Simulation summary

formula; symmetry; system; theory; remark; result
amorphous InGaZnO4 of low density (5.53 g/cm³); -; "O atom (bonded to 3 In and 1 Zn; 2.78 Å from the defect) at interstitial H (charge +1; as a hydroxyl; nearest metals In at 2.6 Å, Zn at 2.7 Å, In at 2.8 Å, Ga at 3.0 Å and In at 3.1 Å)"; r2SCAN; "such values missed their lab check; a learned potential made the glass"; "¹⁷O quadrupole coupling constant (C_Q) 1.91 MHz; asymmetry parameter η of the electric field gradient tensor 0.27"
rhodium metal; Fm-3m; off-center B on the Rh site; r2SCAN; -; "relaxation volume in a 216-site supercell 0.2 Å³; minimum interatomic distance between the defect atom and Rh 2.03 Å; off-center displacement of the B defect atom 1.32 Å; net atomic charge of the B defect atom from Bader analysis 0.33 e"
a-In-Ga-Zn-O (In:Ga:Zn = 1:3:2) containing an H_i defect; -; charge -1, H bonded to an O whose Ga neighbours lie at 1.86 and 1.87 Å, next O at 1.43 Å from the H; r2SCAN; "a learned potential made the glass; this method's wavenumbers just missed their lab check"; "ω(O-H), harmonic stretch 2188 1/cm; d(O–H) 1.046 Å; Bader charge of H 0.64 e"
the gas-phase ion-pair formation e⁻ + SeH(NH2) → Se(NH2)⁺ + H⁻ + e⁻; -; -; ωB97M-V//ωB97X-D3(BJ); "not checked against measurements; spin-contaminated"; E_th (thermochemical, 0 K) 10.54 eV
NH2- and NH-covered beta-phase Si3N4(0001) (6.0 and 6.0 per nm², respectively); -; "Zn atom (in C2H5Zn; bonded to C, and to 2 N of the surface) of the adsorbed product of the step N-H* + ZnEt2 → N-ZnEt* + C2H6, adsorption density 0.67 nm⁻²"; HSE06 ΔSCF on r²SCAN+rVV10 geometries; "its lab check passed, but had no case like this; its calibration, in a metal, may not carry over; the product may have lower forms"; Zn 2p3/2 core-level binding energy (CLBE, from the surface's pre-adsorption vacuum level, aligned to one measured peak) 1025.37 eV
alpha-quartz SiO2; P3221; Hf on Si's site next to a vacancy of O, net spin 0 μB at charge +2 and 1 μB at charge +1, in a metastable form at charge +2; HSE06; "one charge is never the lowest (negative U); such energies were too low in their lab check"; "vertical emission energy for radiative capture of an electron by the defect in charge state +2 2.81 eV; vertical excitation energy from the VBM to the defect level, initial charge state +2 5.02 eV"
C11b MoSi2(110) / CsCl-type RhAl(110) junction; -; written bottom/top, 8:11 surface unit cells matched, mismatch strain up to 2.2%, each crystal twisted by 13° from the previous one (close-packed rows); LAK + Landauer transport; "the same calculation in r2SCAN missed its lab check on sharp joins of pure metals; an idealized interface; sensitive to the cell, as the crystal has few channels"; "resistance-area product 16.9 fΩ m²; average reflected fraction of electrons incident from the lower MoSi2 crystal 57.4 %; R̄ for electrons incident from the upper RhAl 89.3 %; Landauer G/A 0.04341 ×10¹⁵ S/m²"
4H-SiC(0001) surface with each topmost Si atom terminated by one H; -; band of the bend of SiH bonded to three C (10 modes per cell) at the reacting site before the step Si-H* + MoO2Cl2 → Si-MoO2Cl* + HCl, cell covering 1.0 square nanometres; r²SCAN+rVV10; -; "lowest harmonic normal-mode frequency within the band 771 1/cm; harmonic vibrational frequency of the band's highest mode 816 1/cm"
isolated neutral Nb–Rh atom pair; -; pair energy minus the sum of the isolated-atom energies, lowest state found; scalar-relativistic MP2; not checked against measurements; "pair interaction energy at an interatomic distance of 0.45 Å 3678.2 eV; pair interaction energy at an interatomic distance of 0.5 Å 2666.7 eV; pair interaction energy at an interatomic distance of 0.6 Å 1513.4 eV; pair interaction energy at an interatomic distance of 0.7 Å 898.8 eV; pair interaction energy at an interatomic distance of 0.8 Å 527.9 eV; pair interaction energy at an interatomic distance of 0.9 Å 307.3 eV"
gas-phase dissociation YH2(NH2)⁺ (rearranged) → YH2 + NH2⁺; -; -; ωB97M-V//ωB97X-D3(BJ); not checked against measurements; dissociation energy at 0 K 8.59 eV
InGaZnO4 (R3m) with Ce on 25% of the Ga sites (3.1×10²¹ cm⁻³); -; crystal with Ga and Zn in separate layers, periodic array of neutral dopants, at the undoped r2SCAN lattice, no spin-orbit coupling; LAK on r²SCAN geometries; "the same calculation in HSE06 missed its lab check; dopant states pin the Fermi level, so the carrier count is an estimate"; "absorption-edge blueshift of the pristine host in the rigid-band approximation (RBA) at equivalent electron doping 0.684 eV; rigid-band conductivity effective mass of the pure host at the same free-electron density 0.345 m_0; bare plasma frequency ω_p of the pristine host under rigid-band n-type doping to the same carrier density 1.26 eV"
amorphous indium-zinc oxide with a cation ratio of In:Zn = 1:3; -; -; TASK; "a learned potential made the glass; not checked against measurements"; average effective mass of electrons 0.255 m_0
the reaction CHC(O)CF(O)O* → CHCO* + OCFO* on Cu(111); -; -; harmonic transition-state theory on RPBE//rev-vdW-DF2; -; "log10(k_f/s⁻¹) at 200 °C 7.2; log10(k_f/s⁻¹) at 300 °C 8.2; log10(k_f/s⁻¹) at 400 °C 8.9; log10 of the reverse rate constant in s⁻¹ at 300 °C, per site at unit coverages -11.5"
decomposition of surface-bound Ru(PF3)4 to Ru(PF3)3* and PF3* on Ru/Si-terminated CsCl-type RuSi (110); -; -; harmonic transition-state theory on RPBE//rev-vdW-DF2; the saddle has no imaginary mode on a rigid slab; "log10(k_f/s⁻¹) at 200 °C 12.4; log10(k_f/s⁻¹) at 300 °C 12.4; log10(k_f/s⁻¹) at 400 °C 12.4; log10 of the reverse rate constant in s⁻¹ at 300 °C, per site at unit coverages -6.9"
CH3CH(CH3)CH(CH3)CH3* → CH3CH(CH3)C(CH3)CH3* + H* on Ru(0001); -; -; r²SCAN+rVV10//rev-vdW-DF2; the same calculation in rev-vdW-DF2 missed its lab check; "transition-state energy relative to the adsorbed reactant 0.79 eV; E_TS − E(gas-phase reactant) -0.11 eV"
osmium; P6_3/mmc; isolated 1.19 nm thick (10-10) slab, 10 atomic layers, both surfaces Os-terminated and cleaved 0.79 Å above the next layer, T = 300 K, transport along [0001]; r2SCAN; "not checked against measurements; magnetic here, unlike the bulk, perhaps spuriously; functionals differ widely on its moments"; "Sharvin conductance per unit width with E_F shifted by -0.2 eV 16.9 G₀/nm; Sharvin conductance per unit width with E_F shifted by -0.1 eV 15.6 G₀/nm; Sharvin conductance per unit width with E_F shifted by +0.1 eV 15.2 G₀/nm; Sharvin conductance per unit width with E_F shifted by +0.2 eV 14.9 G₀/nm"